First-principles data

Task: estimate the r2SCAN result for Re substituting for Ta in amorphous Ta$_{50}$C$_{25}$N$_{25}$ (site average) (remark: not checked against measurements; a learned potential made the glass; sites were chosen for an easy hop of the host's atom).
Answer: solute–vacancy binding energy for an adjacent Ta vacancy (positive = attraction) -0.31 eV, hopping barrier to a neighbouring vacant Ta site 1.38 eV and ΔE$_a$ vs Ta self-diffusion, vacancy hop (barrier difference − binding) 0.35 eV

Q: What does r2SCAN give for Li substituting for Ta in amorphous Ta$_4$N (site average) (remark: not checked against measurements; a learned potential made the glass; only 2 sites gave a value; sites were chosen for an easy hop of the host's atom)?
A: The solute–vacancy binding energy for an adjacent Ta vacancy (positive = attraction) is -0.22 eV and the hopping barrier to a neighbouring vacant Ta site is 0.25 eV.

Task: estimate the r2SCAN result for Hf substituting for Ta in amorphous Ta$_{75}$Si$_{25}$ (site average) (remark: not checked against measurements; a learned potential made the glass; only 2 sites gave a value; sites were chosen for an easy hop of the host's atom).
Answer: solute–vacancy binding energy for an adjacent Ta vacancy (positive = attraction) 0.28 eV, hopping barrier to a neighbouring vacant Ta site 0.41 eV and ΔE$_a$ vs Ta self-diffusion, vacancy hop (barrier difference − binding) -0.59 eV

Task: estimate the PBEsol on r2SCAN geometries result for Nb substituting for Ta in amorphous Ta$_{50}$N$_{32}$O$_{18}$ (site average) (remark: not checked against measurements; a learned potential made the glass; sites were chosen for an easy hop of the host's atom).
Answer: solute–vacancy binding energy for an adjacent Ta vacancy (positive = attraction) -0.09 eV, hopping barrier to a neighbouring vacant Ta site 1.39 eV and ΔE$_a$ vs Ta self-diffusion, vacancy hop (barrier difference − binding) 0.04 eV

Task: estimate the PBEsol on r2SCAN geometries result for Pd on Ta's site in amorphous Ta75Si25 (mean over sites) (remark: not checked against measurements; a learned potential made the glass; sites were chosen for an easy hop of the host's atom).
Answer: solute–vacancy binding energy for an adjacent Ta vacancy (positive = attraction) 0.14 eV, hopping barrier to a neighbouring vacant Ta site 0.67 eV and ΔE$_a$ vs Ta self-diffusion, vacancy hop (barrier difference − binding) 0.13 eV

Task: estimate the RPBE on r2SCAN geometries result for Ag substituting for Ta in amorphous TaC (site average) (remark: not checked against measurements; a learned potential made the glass; some hops differ from the host atom's; only 2 sites gave a value; sites were chosen for an easy hop of the host's atom).
Answer: solute–vacancy binding energy for an adjacent Ta vacancy (positive = attraction) 0.08 eV